Calculated properties

With revPBE, we obtain for Ta2AlC MAX phase (remark: the same as without the splitting, since it is a metal in revPBE) a highest phonon frequency as q → 0 including the nonanalytic term of 653 cm⁻¹. With r2SCAN0, we obtain for cubic zinc telluride a highest phonon frequency as q → 0 including the nonanalytic term of 210 cm⁻¹ and a long-wavelength LO phonon frequency ωLO of 210 cm⁻¹. In the lab, it shows a zone-centre LO phonon of 206 cm⁻¹ (ZnS structure, infrared reflectivity oscillator fit). Calculations on tetragonal thulium phosphate (I4_1/amd) with GGA-PBEsol yield a highest phonon frequency as q → 0 including the nonanalytic term of 1169 cm⁻¹. Calculations on ZrSnS3 (Pnma) with revPBE+D3 yield a highest phonon frequency as q → 0 including the nonanalytic term of 343 cm⁻¹. Calculations on BN (F-43m) with GGA-PBEsol yield a highest phonon frequency as q → 0 including the nonanalytic term of 1278 cm⁻¹ and a long-wavelength LO phonon frequency ωLO of 1278 cm⁻¹. Experimentally, it has a zone-centre LO phonon of 1305 cm⁻¹ (cubic, polycrystal, Raman scattering). With r2SCANh, we obtain for wittichenite (BiCu3S3) a highest phonon frequency as q → 0 including the nonanalytic term of 345 cm⁻¹. Calculations on diamond-cubic germanium with HSE06+D3 yield a highest phonon frequency as q → 0 including the nonanalytic term of 313 cm⁻¹. In experiments on it, the zone-centre LO phonon is 9.12 THz (diamond). With rVV10, we obtain for Nb2AlC MAX phase (P6_3/mmc) (remark: the same as without the splitting, since it is a metal in rVV10) a highest phonon frequency as q → 0 including the nonanalytic term of 612 cm⁻¹. With B3LYP, we obtain for Sn4As3 (R-3m) (remark: the same as without the splitting, since it is a metal in B3LYP) a highest phonon frequency as q → 0 including the nonanalytic term of 175 cm⁻¹. With HSEsol, we obtain for orthorhombic sodium nitrite (Imm2) a highest phonon frequency as q → 0 including the nonanalytic term of 1501 cm⁻¹. Calculations on cubic strontium chloride with r2SCAN+D4 yield a highest phonon frequency as q → 0 including the nonanalytic term of 230 cm⁻¹ and a long-wavelength LO phonon frequency ωLO of 230 cm⁻¹. In experiments on SrCl2 (Fm-3m), the zone-centre LO phonon is 228 cm⁻¹ (fluorite, single crystal, infrared). With PBEsol+U, on the crystal relaxed again in that, we obtain for inverse spinel nickel ferrite (Imma) a highest phonon frequency as q → 0 including the nonanalytic term of 680 cm⁻¹. With r2SCAN+rVV10, we obtain for cubic calcium fluoride (Fm-3m) a highest phonon frequency as q → 0 including the nonanalytic term of 483 cm⁻¹ and a long-wavelength LO phonon frequency ωLO of 483 cm⁻¹. In the lab, CaF2 (Fm-3m) shows a zone-centre LO phonon of 475 cm⁻¹ (fluorite, 298 K). With PBE+D3, we obtain for scheelite-type calcium molybdate (I4_1/a) a highest phonon frequency as q → 0 including the nonanalytic term of 892 cm⁻¹. With r2SCAN, with HSE06's ε∞, we obtain for spinel zinc thiochromite a highest phonon frequency as q → 0 including the nonanalytic term of 395 cm⁻¹. With BLYP, we obtain for hcp Mg (P63/mmc) (remark: the same as without the splitting, since it has no polar mode) a highest phonon frequency as q → 0 including the nonanalytic term of 221 cm⁻¹. With GGA-PBEsol, we obtain for CrBr3 (R-3) a highest phonon frequency as q → 0 including the nonanalytic term of 307 cm⁻¹. With r2SCAN, harmonic, we obtain for delafossite CuGaO2 (R-3m) a highest phonon frequency as q → 0 including the nonanalytic term of 755 cm⁻¹. Calculations on xenotime yttrium phosphate (I4_1/amd) with B3LYP yield a highest phonon frequency as q → 0 including the nonanalytic term of 1176 cm⁻¹. With PBE+D3, we obtain for URu2Si2 (I4/mmm) (remark: the same as without the splitting, since it is a metal in PBE+D3) a highest phonon frequency as q → 0 including the nonanalytic term of 470 cm⁻¹. With BLYP, we obtain for cubic ZrO2 (Fm-3m) a highest phonon frequency as q → 0 including the nonanalytic term of 621 cm⁻¹ and a long-wavelength LO phonon frequency ωLO of 621 cm⁻¹. In experiments on it, the zone-centre LO phonon is 680 cm⁻¹ (fluorite). With HSE06+D3, we obtain for wulfenite (PbMoO4) (I41/a) (remark: D3 may have made this false) a highest phonon frequency as q → 0 including the nonanalytic term of 930 cm⁻¹. With revPBE+D3, we obtain for rock-salt sodium bromide (Fm-3m) a highest phonon frequency as q → 0 including the nonanalytic term of 216 cm⁻¹ and a long-wavelength LO phonon frequency ωLO of 216 cm⁻¹. In the lab, NaBr (Fm-3m) shows a zone-centre LO phonon of 209 cm⁻¹ (infrared reflectivity oscillator fit). With revPBE, we obtain for zinc-blende AlP (F-43m) a highest phonon frequency as q → 0 including the nonanalytic term of 479 cm⁻¹ and a long-wavelength LO phonon frequency ωLO of 479 cm⁻¹. Experiment gives it a zone-centre LO phonon of 62.1 meV (zincblende). Calculations on zinc-blende cadmium telluride (F-43m) with GGA-PBE yield a highest phonon frequency as q → 0 including the nonanalytic term of 154 cm⁻¹ and a long-wavelength LO phonon frequency ωLO of 154 cm⁻¹. Experiment gives it a zone-centre LO phonon of 21.2 meV, or 171 cm⁻¹ (300 K).